Calculated properties

We ran r²SCAN on TiInBi in Fddd and found that its partial DOS of Ti 3d states at EF per eV and Ti atom is 1.26, its partial DOS of In 5s states at EF per eV and In atom is 0.038, its partial DOS of In 5p states at EF per eV and In atom is 0.25, its partial DOS of Bi 6s states at EF per eV and Bi atom is 0.024 and its partial DOS of Bi 6p states at EF per eV and Bi atom is 0.35.
We ran r²SCAN on Y5ZrRu6 in Immm and found that its partial DOS of Y 4d states at EF per eV and Y atom is 0.35, its partial DOS of Zr 4d states at EF per eV and Zr atom is 0.40 and its partial DOS of Ru 4d states at EF per eV and Ru atom is 0.45.
We ran r²SCAN on EuPdGa3 in Cmcm and found that its partial DOS of Eu 5d states at EF per eV and Eu atom is 0.31, its partial DOS of Eu 4f states at EF per eV and Eu atom is 0.78, its partial DOS of Pd 4d states at EF per eV and Pd atom is 0.15, its partial DOS of Ga 4s states at EF per eV and Ga atom is 0.026 and its partial DOS of Ga 4p states at EF per eV and Ga atom is 0.20.
When SrMg6Cu2 in P4/mmm is calculated with r²SCAN, the partial DOS of Sr 4d states at EF per eV and Sr atom is 0.79 and the partial DOS of Cu 3d states at EF per eV and Cu atom is 0.077.
When Ti2TaMo3 in Cmmm is calculated with r²SCAN, the partial DOS of Ti 3d states at EF per eV and Ti atom is 1.45, the partial DOS of Ta 5d states at EF per eV and Ta atom is 0.70 and the partial DOS of Mo 4d states at EF per eV and Mo atom is 1.42.
When Zr2CuAl2 in C2/m is calculated with r²SCAN, the partial DOS of Zr 4d states at EF per eV and Zr atom is 0.80, the partial DOS of Cu 3d states at EF per eV and Cu atom is 0.11 and the partial DOS of Al 3p states at EF per eV and Al atom is 0.21.
When Ca2Pd4AgGa3 in P-4m2 is calculated with r²SCAN, the partial DOS of Ca 3d states at EF per eV and Ca atom is 0.30, the partial DOS of Pd 4d states at EF per eV and Pd atom is 0.17, the partial DOS of Ag 4d states at EF per eV and Ag atom is 0.063, the partial DOS of Ga 4s states at EF per eV and Ga atom is 0.076 and the partial DOS of Ga 4p states at EF per eV and Ga atom is 0.52.
When ordered BiSb0.5As1.5 in Pmmn is calculated with r2SCAN+rVV10, the partial DOS of Bi 6s states at EF per eV and Bi atom is 0.012, the partial DOS of Bi 6p states at EF per eV and Bi atom is 0.15, the partial DOS of Sb 5s states at EF per eV and Sb atom is 0.028, the partial DOS of Sb 5p states at EF per eV and Sb atom is 0.12, the partial DOS of As 4s states at EF per eV and As atom is 0.016 and the partial DOS of As 4p states at EF per eV and As atom is 0.084.
When Hf2Al in I4/mcm is calculated with r²SCAN, the partial DOS of Hf 5d states at EF per eV and Hf atom is 0.95 and the partial DOS of Al 3p states at EF per eV and Al atom is 0.49.
We ran r²SCAN on SrMgSi2 in Pnma and found that its partial DOS of Sr 4d states at EF per eV and Sr atom is 0.45 and its partial DOS of Si 3p states at EF per eV and Si atom is 0.21.
When Mg6PtZn in I4/mmm is calculated with r²SCAN, the partial DOS of Pt 5d states at EF per eV and Pt atom is 0.16 and the partial DOS of Zn 3d states at EF per eV and Zn atom is 0.003.
When Ti2Ru4Ga3 in P-3m1 is calculated with r²SCAN, the partial DOS of Ti 3d states at EF per eV and Ti atom is 0.18, the partial DOS of Ru 4d states at EF per eV and Ru atom is 0.33, the partial DOS of Ga 4s states at EF per eV and Ga atom is 0.038 and the partial DOS of Ga 4p states at EF per eV and Ga atom is 0.093.
We ran r²SCAN on UTcS3 in Pnma and found that its partial DOS of U 6d states at EF per eV and U atom is 0.077, its partial DOS of U 5f states at EF per eV and U atom is 1.02, its partial DOS of Tc 4d states at EF per eV and Tc atom is 0.89 and its partial DOS of S 3p states at EF per eV and S atom is 0.059.
We ran r²SCAN on iridium monoboride (IrB) in P63/mmc and found that its partial DOS of Ir 5d states at EF per eV and Ir atom is 0.20 and its partial DOS of B 2p states at EF per eV and B atom is 0.046.
When TaV2Ru3 in P4/mmm is calculated with r²SCAN, the partial DOS of Ta 5d states at EF per eV and Ta atom is 0.51, the partial DOS of V 3d states at EF per eV and V atom is 1.08 and the partial DOS of Ru 4d states at EF per eV and Ru atom is 0.48.
We ran r²SCAN on Sr2NiPd3Sn4 in P-4m2 and found that its partial DOS of Sr 4d states at EF per eV and Sr atom is 0.44, its partial DOS of Ni 3d states at EF per eV and Ni atom is 0.72, its partial DOS of Pd 4d states at EF per eV and Pd atom is 0.24, its partial DOS of Sn 5s states at EF per eV and Sn atom is 0.054 and its partial DOS of Sn 5p states at EF per eV and Sn atom is 0.52.